At the MGGAC level, rhombohedral Ta₂NbWO₆ [R3] shows a density of states within about 0.4 eV of the Fermi energy of 0.571 states/eV per atom.

According to HSE, monoclinic Nb₅Ge [P2/m] has a density of states within about 0.4 eV of the Fermi energy of 0.617 states/eV per atom.

According to SCAN, Si5C [P-6m2] (-2% uniaxial strain along [1-100]) has a density of states within about 0.4 eV of the Fermi energy of 0.109 states/eV per atom.

According to N12, NbZr3Ti2N6 [P-3m1] has a density of states within about 0.4 eV of the Fermi energy of 0.393 states/eV per atom.